| Crystal | Case | Functional | Remark | Soft-mode frequency (E ∥ a) [cm-1] | b-axis soft-mode frequency [cm-1] | Soft-mode frequency (E ∥ c) [cm-1] | a-axis soft-mode contribution normalized to the a-axis ionic dielectric constant | Relative weight of the soft mode in the phonon part of the permittivity (E ∥ b) | Ratio of the soft-mode dielectric strength to the ionic permittivity along c |
|---|---|---|---|---|---|---|---|---|---|
| periodic (110) heterostructure of alternating SrTiO3 and CaZrO3 perovskite layers | 1 and 1 cation planes in turn, stress-free, space group Ccc2, pseudocubic axes a ≤ b | DFT (PBEsol) | the same calculation in r2SCAN+rVV10 missed its lab check; the cell is polar, so this may be a frozen ferroelectric's response; omits the quantum motion that keeps real SrTiO3 non-polar | 81 | 81 | 121 | 0.15 | 0.15 | 0.13 |
| perovskite NdScO3 | stress-free, space group Pnma, pseudocubic axes a ≤ b ≤ c | DFT-LDA | the same calculation in r2SCAN+rVV10 missed its lab check | 157 | 174 | 174 | 0.52 | 0.28 | 0.28 |
| Be-substituted rocksalt MgO (4 Be_Mg per 16-f.u. cell) | one quasi-random cell, (111) film at -1% biaxial strain, space group P1, pseudocubic axes a ≤ b ≤ c | DFT-LDA | the same calculation in r2SCAN+rVV10 missed its lab check; for one orientation of the dopants; r2SCAN+rVV10 missed a lab check of how strain shifts anatase's soft mode | 374 | 390 | 402 | 0.07 | 0.08 | 0.13 |
| rutile TiO2 with 1 La for Ti and 1 V for Ti in 8 formula units | lowest arrangement found, stress-free, space group P1, the ideal rutile cell's axes a ≤ b | DFT-LDA | the same calculation in r2SCAN+rVV10 missed its lab check; the rutile cell is partly reconstructed; the cell is polar, so this may be a frozen ferroelectric's response; undoped rutile TiO2 comes out much too soft | 255 | 64 | 100 | 0.16 | 0.14 | 0.35 |
| SrHfO3 (perovskite) | (110) film at 0% biaxial strain, space group P-1, pseudocubic axes a ≤ b | DFT (PBEsol) | the same calculation in r2SCAN+rVV10 missed its lab check; r2SCAN+rVV10 missed a lab check of how strain shifts anatase's soft mode | 123 | 132 | 132 | 0.25 | 0.11 | 0.12 |
| perovskite CaTiO3 with 2 La for Ca and 2 Al for Ti in 8 formula units | one quasi-random cell, stress-free, space group P1, pseudocubic axes a ≤ b ≤ c | r²SCAN+rVV10 | this method missed its lab check; the perovskite cell's tilts and polarity may come from its cation order; the cell is polar, so this may be a frozen ferroelectric's response | 92 | 92 | 55 | 0.17 | 0.15 | 0.11 |
| rutile-type TiO2 | (001) film at -1% biaxial strain, space group P42/mnm, the ideal rutile cell's axes a ≤ b | r²SCAN+rVV10 | this method missed its lab check; r2SCAN+rVV10 missed a lab check of how strain shifts anatase's soft mode; undoped rutile TiO2 comes out much too soft | 132 | 132 | 124 | 0.97 | 0.97 | 1 |
| GdAlO3 (perovskite) | stress-free, space group Pnma, pseudocubic axes a ≤ b ≤ c | DFT-LDA | the same calculation in r2SCAN+rVV10 missed its lab check | 218 | 220 | 220 | 0.62 | 0.31 | 0.31 |
| rutile TiO2 with 1 Ti replaced by In and 1 by V in a supercell of 8 formula units | lowest arrangement found, stress-free, space group P1, the ideal rutile cell's axes a ≤ b | DFT (PBEsol) | the same calculation in r2SCAN+rVV10 missed its lab check; the cell is polar, so this may be a frozen ferroelectric's response; undoped rutile TiO2 comes out much too soft | 87 | 132 | 122 | 0.14 | 0.12 | 0.15 |
| TiO2 in the rutile structure with Sn occupying 1 of the Ti sites in 8 formula units | (101) film clamped to the lattice of RuO2, space group P-1, the ideal rutile cell's axes | r²SCAN+rVV10 | this method missed its lab check; functionals disagree on whether it's polar; for one orientation of the dopants; r2SCAN+rVV10 missed a lab check of how strain shifts anatase's soft mode; undoped rutile TiO2 comes out much too soft | 30 | 30 | 30 | 0.83 | 0.72 | 0.31 |
| a (100) superlattice of rutile TiO2 and SnO2 | 2 and 1 cation planes in turn, stress-free, space group Pnn2, the ideal rutile cell's axes | r²SCAN+rVV10 | this method missed its lab check; the rutile cell can't hold a distortion that may lower it; functionals disagree on how polar it is; the cell is polar, so this may be a frozen ferroelectric's response; undoped rutile TiO2 comes out much too soft | 234 | 209 | 86 | 0.59 | 0.10 | 0.81 |
| (100)-oriented TiO2/GeO2 superlattice in the rutile structure | 2 and 1 cation planes in turn, stress-free, space group Pnnm, the ideal rutile cell's axes | r²SCAN+rVV10 | this method missed its lab check; undoped rutile TiO2 comes out much too soft | 155 | 171 | 121 | 0.11 | 0.15 | 0.70 |
| rutile TiO2 with 2 Ti replaced by In and 2 O by Cl in a supercell of 8 formula units | lowest arrangement found, stress-free, space group Imma, the ideal rutile cell's axes a ≤ b | DFT-LDA | the same calculation in r2SCAN+rVV10 missed its lab check; undoped rutile TiO2 comes out much too soft | 76 | 76 | 216 | 0.67 | 0.67 | 0.17 |
| perovskite-type SrTiO3 co-doped on the Ti sublattice with 1 Sc and 1 Ta per 4 formula units | lowest arrangement found, stress-free, space group P1, pseudocubic axes a ≤ b ≤ c | DFT-LDA | the same calculation in r2SCAN+rVV10 missed its lab check; functionals disagree on how polar it is; the cell is polar, so this may be a frozen ferroelectric's response; omits the quantum motion that keeps real SrTiO3 non-polar | 73 | 33 | 117 | 0.75 | 0.21 | 0.35 |
| perovskite BaSnO3 | (110) film at +2% biaxial strain, space group Cmmm, pseudocubic axes a ≤ b | r²SCAN+rVV10 | this method missed its lab check; r2SCAN+rVV10 missed a lab check of how strain shifts anatase's soft mode | 115 | 115 | 125 | 0.25 | 0.24 | 0.38 |
| rutile TiO2 with 2 Nd for Ti and 1 O vacancy in 16 formula units | lowest arrangement found, stress-free, space group P1, the ideal rutile cell's axes a ≤ b | DFT-LDA | the same calculation in r2SCAN+rVV10 missed its lab check; the rutile cell is partly reconstructed; the rutile cell can't hold a distortion that may lower it; the cell is polar, so this may be a frozen ferroelectric's response; undoped rutile TiO2 comes out much too soft | 210 | 61 | 50 | 0.11 | 0.17 | 0.39 |
| rutile TiO2 with 1 Al for Ti and 1 Cl for O in 8 formula units | lowest arrangement found, stress-free, space group Cm, the ideal rutile cell's axes a ≤ b | DFT-LDA | the same calculation in r2SCAN+rVV10 missed its lab check; the cell is polar, so this may be a frozen ferroelectric's response; undoped rutile TiO2 comes out much too soft | 52 | 52 | 121 | 0.34 | 0.34 | 0.18 |
| TiO2 in the rutile structure with Zr occupying 1 of the Ti sites in 8 formula units | (101) film clamped to the lattice of IrO2, space group P-1, the ideal rutile cell's axes | DFT-LDA | the same calculation in r2SCAN+rVV10 missed its lab check; for one orientation of the dopants; its symmetry isn't settled; r2SCAN+rVV10 missed a lab check of how strain shifts anatase's soft mode; undoped rutile TiO2 comes out much too soft | 2 | 2 | 2 | 0.88 | 0.27 | 0.30 |
| TiO2 in the rutile structure with Zr occupying 2 of the Ti sites in 8 formula units | one quasi-random cell, stress-free, space group P1, the ideal rutile cell's axes a ≤ b | DFT-LDA | the same calculation in r2SCAN+rVV10 missed its lab check; the cell is polar, so this may be a frozen ferroelectric's response; undoped rutile TiO2 comes out much too soft | 27 | 27 | 192 | 0.13 | 0.19 | 0.68 |
| rutile TiO2 with 2 Al for Ti and 2 interstitial H in 8 formula units | lowest arrangement found, stress-free, space group P1, the ideal rutile cell's axes a ≤ b | DFT (PBEsol) | the same calculation in r2SCAN+rVV10 missed its lab check; undoped rutile TiO2 comes out much too soft | 152 | 112 | 128 | 0.20 | 0.32 | 0.43 |
| perovskite-type SrTiO3 co-doped on the O sublattice with 1 N and 1 F per 4 formula units | lowest arrangement found, stress-free, space group P1, pseudocubic axes a ≤ b ≤ c | DFT (PBEsol) | the same calculation in r2SCAN+rVV10 missed its lab check; functionals give different space groups; the cell is polar, so this may be a frozen ferroelectric's response; omits the quantum motion that keeps real SrTiO3 non-polar | 112 | 141 | 120 | 0.12 | 0.20 | 0.17 |
| perovskite SrTiO3 | (001) film at +3% biaxial strain, space group Ima2, pseudocubic axes a ≤ b | r²SCAN+rVV10 | this method missed its lab check; the cell is polar, so this may be a frozen ferroelectric's response; r2SCAN+rVV10 missed a lab check of how strain shifts anatase's soft mode; omits the quantum motion that keeps real SrTiO3 non-polar | 67 | 67 | 150 | 0.20 | 0.20 | 0.28 |
| a (001) superlattice of rutile TiO2 and HfO2 | 2 and 2 cation planes in turn, stress-free, space group P-421m, the ideal rutile cell's axes a ≤ b | DFT-LDA | the same calculation in r2SCAN+rVV10 missed its lab check; functionals give different space groups; undoped rutile TiO2 comes out much too soft | 83 | 83 | 236 | 0.16 | 0.16 | 0.92 |
| rutile TiO2 with 1 Mg for Ti and 1 O vacancy in 8 formula units | lowest arrangement found, (110) film clamped to the lattice of SnO2, space group P1, the ideal rutile cell's axes a ≤ b | r²SCAN+rVV10 | this method missed its lab check; for one orientation of the dopants; the cell is polar, so this may be a frozen ferroelectric's response; r2SCAN+rVV10 missed a lab check of how strain shifts anatase's soft mode; undoped rutile TiO2 comes out much too soft | 186 | 186 | 291 | 0.15 | 0.12 | 0.19 |